Simulation summary

The O vacancy in SrLa₂PtO₅ (P4/mbm) (2b site (0, 0, 0.5), under growth conditions most favorable to the defect) was studied in r2SCAN with HSE06 band edges (remark: further charges may be stable; The perfect crystal gains by a distortion that a defect or a carrier set off in another calculation, so it is probably unstable at 0 K, and these numbers are for the undistorted form), where its energy of defect formation with the Fermi level at the gap centre equals 2.11 eV.
Within DFT (r2SCAN), the (20-1) surface of SrCa6Ag2 (C2/m) (ending in Ca over Ca and Ca) is found to have an out-of-plane displacement of outer calcium atoms (positive away from the slab centre) of -0.05 Å.
A random mixed crystal of Rh₀.₇₆₇Ru₀.₂₃₃Al (Pm3̄m) was studied in DFT (r2SCAN), where its enthalpy of mixing equals -48.6 meV atom⁻¹, its regular-solution interaction parameter equals -0.543 eV per shared site, its density ρ equals 8.16 g cm⁻³ and its unit-cell volume increase over the Vegard value equals -0.3 %.
the (0 0 1) BaMgH₄ surface (Cmcm) (terminated by half a layer of H, with BaMgH beneath, from the bulk band edges) was studied in hybrid DFT (HSE06), where its E_vac − E_VBM equals 4.90 eV.
The (0001) surface of Hf5NiSn3 (P63/mcm) (ending in Hf3Sn3 over Hf2Ni and, on the other side, ending in Hf2Ni over Hf3Sn3) was studied in DFT (r2SCAN), where its averaged surface energy E_surf equals 1.64 J m-2 and its mean direction-averaged surface stress (tensile positive) equals 1.2 N/m.
The Ti–Ba complex (Ti_Hf–Ba_Hf) in m-hafnium dioxide was studied in hybrid DFT (HSE06) (remark: the host may rearrange around Ba_Hf–Ti_Hf(0); the host may rearrange around Ba_Hf(+1); a lower state of Ba_Hf(+1) may be missing), where its E_bind (Fermi level at the host's own trapped hole's level, energy released on pairing) equals 0.25 eV.
O vacancy in MgNb2O6 (Pbcn) (site 8d at 0.08 0.12 0.59) was studied in DD-RSH-CAM (remark: further charges may be stable), where its trap level Et − Ev (2+/+) equals 4.22 eV, its trap depth Ec − Et (2+/+) equals 2.31 eV, its trap level Et − Ev (+/0) equals 4.86 eV, its donor ionization energy (+/0) equals 1.68 eV, its acceptor ionization energy (0/-) equals 4.89 eV and its trap depth Ec − Et (0/-) equals 1.64 eV.
the (1 1 0) Ag₂InGaTe₂Se₂ surface (C2) (Se-terminated, with Ga beneath, from the bulk band edges) was studied in hybrid DFT (HSE06), where its electron affinity χ equals 4.69 eV.